DFT results

Q: What does r2SCAN+rVV10 give for an O atom (in C6H15O3Ti; bonded to H and Ti, and to Hf of the surface) of the adsorbed product of the step O-Ti(OiPr)3* + H2O → O-Ti(OH)(OiPr)2* + iPrOH (earlier: Ti(OiPr)4 binds at O-H and loses OiPr as iPrOH) on hydroxylated m-HfO$_2$($\bar{1}$11) slab with 2.3 singly coordinated and 2.3 bridge-bonded OH groups per nm² of surface (θ = 0.76 nm⁻²) (remark: the product may have lower forms)?
A: The bond length O-H is 0.96 Å, the bond length O-Ti is 1.98 Å, the bond length O-Hf (to the surface) is 2.15 Å and the height above the adsorbate-free surface's top heavy atom is 0.4 Å.